Calculations on the gas-phase reaction Ru(C6H6)(tmm) → Ru(C6H6) + tmm (tmm: trimethylenemethane) with PBE0-D3(BJ) (remark: not checked against measurements; a species has a lower, rearranged form) yield a ΔH_rxn at 298 K of 461.6 kJ mol⁻¹ and a molar reaction entropy at 298 K, 1 bar of 209 J/(mol K).
With rev-vdW-DF2//PBE0-D3(BJ), we obtain for the gas-phase reaction HMe-amd → CH3NC(CH3)NCH2 + H2 (HMe-amd: N,N'-dimethylacetamidine) (remark: not checked against measurements) a ΔH_rxn at 298 K of 123.6 kJ mol⁻¹.
With ωB97M(2)//PBE0-D3(BJ), we obtain for the gas-phase reaction MoO2Br → MoO2 + Br (remark: not checked against measurements) a ΔH_rxn at 298 K of 391.3 kJ mol⁻¹.
With ωB97M(2)//PBE0-D3(BJ), we obtain for the gas-phase reaction AlH2Et → AlH3 + C2H4 (remark: not checked against measurements) a heat of reaction at 298 K (ΔH, negative if exothermic) of 120.1 kJ mol⁻¹.
Calculations on the gas-phase reaction SiF3(NHEt) → SiF3(NH2) + C2H4 with ωB97M(2)//PBE0-D3(BJ) (remark: not checked against measurements) yield a heat of reaction at 298 K (ΔH, negative if exothermic) of 67.7 kJ mol⁻¹.
Calculations on the gas-phase reaction WOI2 → WOI + I with ωB97M(2)//PBE0-D3(BJ) (remark: not checked against measurements) yield a ΔH_rxn at 298 K of 326.3 kJ mol⁻¹.
With RPBE//PBE0-D3(BJ), we obtain for the gas-phase reaction Al(C2H5)2Br → Al(C2H5) + CH3CH2Br (remark: not checked against measurements) a ΔH_rxn at 298 K of 284.2 kJ mol⁻¹.
With ωB97M(2)//PBE0-D3(BJ), we obtain for the gas-phase reaction Si(nPr)Cl3 + HF → Si(nPr)FCl2 + HCl a heat of reaction at 298 K (ΔH, negative if exothermic) of -48.5 kJ mol⁻¹.
With rev-vdW-DF2//PBE0-D3(BJ), we obtain for the gas-phase reaction SiF2I2 → SiF2I + I a ΔH_rxn at 298 K of 288.5 kJ mol⁻¹.
With ωB97M-V//ωB97X-D3(BJ), we obtain for the homogeneous gas-phase conversion of Ir(acac)(CO)2 and SiH2I2 into IrI(CO)2 and SiH2IOC(CH3)(CHC(CH3)(O)) by exchange of ligands (acac: acetylacetonate) (remark: not checked against measurements) a heat of reaction ΔH at 298 K of 64.3 kJ mol⁻¹, a Δ_rG(100 °C, 1 bar) of 52.6 kJ mol⁻¹, a Δ_rG(200 °C, 1 bar) of 49.6 kJ mol⁻¹, a Δ_rG(300 °C, 1 bar) of 46.6 kJ mol⁻¹ and a Δ_rG(400 °C, 1 bar) of 43.7 kJ mol⁻¹.
Calculations on the gas-phase silylation Ru(CH3)Cp(CO)2 + SiH4 → Ru(SiH3)(CH3)(CO)2 + CpH with PW6B95-D3(BJ)//ωB97X-D3(BJ) (remark: not checked against measurements) yield a heat of reaction ΔH at 298 K of 178.3 kJ mol⁻¹.
Calculations on the gas-phase reaction Si(NCO)4 + NH3 → Si(NCO)3(NH2) + HNCO with r2SCAN-D4//PBE0-D3(BJ) (remark: not checked against measurements) yield a heat of reaction at 298 K (ΔH, negative if exothermic) of 23.2 kJ mol⁻¹.
With PBE0-D3(BJ)//ωB97X-D3(BJ), we obtain for the vapor-phase ligand metathesis of GaF3 with BH3 giving GaHF2 and BH2F (remark: not checked against measurements) a heat of reaction ΔH at 298 K of -99.6 kJ mol⁻¹.
Calculations on the gas-phase reaction Zn(tBu)2 → ZnH(tBu) + Me2C=CH2 with CCSD(T)//PBE0-D3(BJ) (remark: not checked against measurements) yield a heat of reaction at 298 K (ΔH, negative if exothermic) of 81.5 kJ mol⁻¹.
With CCSD(T)//PBE0-D3(BJ), we obtain for the gas-phase reaction TaF4(NEt2) → TaHF4 + EtN=CHMe (remark: not checked against measurements) a heat of reaction at 298 K (ΔH, negative if exothermic) of 203.7 kJ mol⁻¹.
Calculations on the gas-phase reaction ZrCp(NMe2)3 + HF → ZrF(NMe2)3 + CpH with PBE0-D3(BJ) (remark: not checked against measurements) yield a heat of reaction at 298 K (ΔH, negative if exothermic) of -31.8 kJ mol⁻¹ and a ΔS of reaction at T = 298 K and p = 1 bar of 46 J/(mol K).
With PBE0-D3(BJ), we obtain for the gas-phase reaction Mo(EtCp)(CO)2(NO) + H2 → MoH(CO)2(NO) + EtCpH (remark: not checked against measurements) a heat of reaction at 298 K (ΔH, negative if exothermic) of 306.1 kJ mol⁻¹ and a ΔS of reaction at T = 298 K and p = 1 bar of 78 J/(mol K).
With RPBE//PBE0-D3(BJ), we obtain for the gas-phase reaction BBr3 → BBr2 + Br (remark: not checked against measurements) a ΔH_rxn at 298 K of 375.6 kJ mol⁻¹.
With ωB97M-V//PBE0-D3(BJ), we obtain for the gas-phase reaction ZrCl3(OEt) → ZrCl3(OH) + C2H4 (remark: not checked against measurements) a heat of reaction at 298 K (ΔH, negative if exothermic) of 71.3 kJ mol⁻¹, a reaction Gibbs energy, Δ_rG, at T = 298 K and p = 1 bar of 25 kJ mol⁻¹, a reaction Gibbs energy, Δ_rG, at T = 500 K and p = 1 bar of -9 kJ mol⁻¹ and a reaction Gibbs energy, Δ_rG, at T = 700 K and p = 1 bar of -45 kJ mol⁻¹.
With ωB97M(2)//PBE0-D3(BJ), we obtain for the gas-phase reaction ZnH(iBu) → ZnH2 + Me2C=CH2 (remark: not checked against measurements) a heat of reaction at 298 K (ΔH, negative if exothermic) of 93.7 kJ mol⁻¹.
With r2SCAN-D4//PBE0-D3(BJ), we obtain for the gas-phase reaction AlCl2(OEt) → AlHCl2 + MeCHO (remark: not checked against measurements) a heat of reaction at 298 K (ΔH, negative if exothermic) of 193.6 kJ mol⁻¹.
With ωB97M-V//ωB97X-D3(BJ), we obtain for gas-phase silyl group transfer between RhCl(CO)2 and Si2H6 producing Rh(SiH3)(CO)2 and SiH3Cl (remark: not checked against measurements) a heat of reaction ΔH at 298 K of -65.9 kJ mol⁻¹, a Δ_rG(100 °C, 1 bar) of -65.7 kJ mol⁻¹, a Δ_rG(200 °C, 1 bar) of -65.2 kJ mol⁻¹, a Δ_rG(300 °C, 1 bar) of -64.6 kJ mol⁻¹ and a Δ_rG(400 °C, 1 bar) of -63.9 kJ mol⁻¹.
With r2SCAN-D4//ωB97X-D3(BJ), we obtain for the gas-phase protolysis Ru(EtCp)(dmpd) + N2H4 → Ru(NH2NH)(EtCp) + Hdmpd (Hdmpd: 2,4-dimethyl-1,3-pentadiene, dmpd: 2,4-dimethylpentadienyl) (remark: the same calculation in ωB97M-V missed its lab check on transition metals' reaction enthalpies) a heat of reaction ΔH at 298 K of 144.4 kJ mol⁻¹.
Calculations on the gas-phase reaction Mo(CH2CHCH2)4 → Mo(CH2CHCH2)3 + CH2CHCH2 with r2SCAN+rVV10//PBE0-D3(BJ) (remark: not checked against measurements) yield a ΔH_rxn at 298 K of 179.1 kJ mol⁻¹.